Simulation summary

| compound | system | theory | remark | result |
|---|---|---|---|---|
| clean Cu(111) | O atom (bonded to C and Al, and to Cu of the surface) of intact adsorbed AlMe2(OiPr), adsorption density 0.67 nm⁻² | r2SCAN+rVV10 | - | bond length O-C 1.43 Å; bond length O-Al 1.80 Å; bond length O-Cu (to the surface) 2.01 Å; height above the adsorbate-free surface's top heavy atom 2.2 Å |
| bare NiSi (010) substrate (Pnma axes, b < a, c) | O atom (bonded to C; one of 5 alike) of intact adsorbed Cr(CO)6, adsorption density 0.89 nm⁻² | r2SCAN+rVV10 | the thin slab distorts; the surface is metastable, as it has a lower form; at best metastable, as a reacted form is lower | bond length O-C 1.14 Å; height above the adsorbate-free surface's top heavy atom 3.8 Å |
| clean GaAs(110) | O atom (bonded to C and Si, and to Ga of the surface; one of 2 alike) of intact adsorbed Si(OEt)4, adsorption density 0.74 nm⁻² | r2SCAN+rVV10 | - | bond length O-C 1.47 Å; bond length O-Si 1.66 Å; bond length O-Ga (to the surface) 2.18 Å; height above the adsorbate-free surface's top heavy atom 1.3 Å |
| am-SiO2 with a surface OH concentration of 4.1 per nm² | O atom (in C2H5OSb; bonded to C and Sb) of the adsorbed product of the step O-H* + O-Sb(OEt)2* → (O)2Sb(OEt)* + EtOH (earlier: Sb(OEt)3 binds at O-H and loses OEt as EtOH), adsorption density 0.69 nm⁻² | r2SCAN+rVV10 | one small patch, and a learned potential made the glass; the surface is metastable, as it has a lower form; the product may have lower forms | bond length O-C 1.44 Å; bond length O-Sb 1.93 Å; height above the adsorbate-free surface's top heavy atom 2.1 Å |
| hydroxylated (-111) surface of monoclinic ZrO2 with 4.5 bridging OH groups per nm² | O atom (in C12H10Co2O6; bonded to C; one of 5 alike) of reacted dicobalt hexacarbonyl tert-butylacetylene (rearranged), adsorption density 0.75 nm⁻² | r2SCAN+rVV10 | other products may be lower | bond length O-C 1.15 Å; height above the adsorbate-free surface's top heavy atom 1.3 Å |
| hydroxylated monoclinic HfO2(-111) surface (2.3 terminal OH/nm², 2.3 bridging OH/nm²) | O atom (in C6H14O3V; bonded to C and V, and to Hf of the surface; one of 2 alike) of the adsorbed product of the step O-H* + VO(OiPr)3 → O-VO(OiPr)2* + iPrOH, adsorption density 0.76 nm⁻² | r2SCAN+rVV10 | the product may have lower forms | bond length O-C 1.46 Å; bond length O-V 1.87 Å; bond length O-Hf (to the surface) 2.26 Å; height above the adsorbate-free surface's top heavy atom 0.4 Å |
| bare Rh(111) | O atom (in CO; bonded to C; one of 2 alike) of the adsorbed product of the step Co(C5H5)(CO)* → Co(C5H5)* + CO* (earlier: CoCp(CO)2 dissociates at its bond to CO), coverage 1.01 per nm² | r2SCAN+rVV10 | may be in another magnetic state; the product may have lower forms | bond length O-C 1.19 Å; height above the adsorbate-free surface's top heavy atom 2.6 Å |
| hydroxylated anatase TiO2(001), with 4.7 terminal OH per nm² | O atom (in C3H9O3Ti; bonded to C and Ti, and to Ti of the surface) of the adsorbed product of the step O-H* + Ti(OMe)4 → O-Ti(OMe)3* + MeOH, coverage 0.78 per nm² | r2SCAN+rVV10 | the real surface's full reconstruction is left out; the product may have lower forms | bond length O-C 1.42 Å; bond length O-Ti 1.95 Å; bond length O-Ti (to the surface) 2.01 Å; height above the adsorbate-free surface's top heavy atom 0.5 Å |